Computed values

When a 2D form of monoclinic Cu2S3Zr (space group P2_1/m, No. 11) (3L) is calculated with HSE06+D3, the cleavage energy is 0.3 J/m².

When a sheet of HgSe (space group Pnma) (1 layer) is calculated with HSE06+D3, the cleavage energy is 0.3 J/m².

We ran rev-vdW-DF2 on a 2D form of monoclinic S4SbV (space group P2/m, No. 10) (3L) and found that its cleavage energy is 0.3 J/m².

We ran rVV10 on a 2D form of trigonal InSbSe3 (space group P3m1, No. 156) (1-layer-thick film) and found that its cleavage energy is 0.4 J/m².

When a sheet of InGaSTe (space group P-3m1) (3 layers) is calculated with MACE-MPA-0+D3(BJ) (machine-learned potential), the cleavage energy is 0.4 J/m².

We ran rVV10 on a 2D form of orthorhombic ISbZn (space group Cmcm, No. 63) (2L) and found that its cleavage energy is 0.3 J/m².

We ran r²SCAN+rVV10+SOC on a 2D form of rhombohedral STeW (space group R3m, No. 160) (2L) and found that its cleavage energy is 0.4 J/m².

When a 2D form of tetragonal strontium hydride iodide (SrHI) (space group P4/nmm, No. 129) (1-layer-thick film) is calculated with r²SCAN+D3(BJ)-ATM, the cleavage energy is 0.2 J/m².

We ran HSE06+D3 on a sheet of Mo4Se7S (space group R3m) (2 layers) and found that its cleavage energy is 0.4 J/m².

When a sheet of Hf2ZrTi2S10 (space group C2/m) (2 layers) is calculated with SevenNet-0+D3(BJ) (machine-learned potential), the cleavage energy is 0.5 J/m².

We ran rVV10 on a 2D form of trigonal Ge2Te3 (space group P-31m, No. 162) (2L) and found that its cleavage energy is 0.5 J/m².

We ran r²SCAN+D3(BJ) on a 2D form of rhombohedral S4Se2Sn3 (space group R3, No. 146) (1-layer-thick film) and found that its cleavage energy is 0.3 J/m².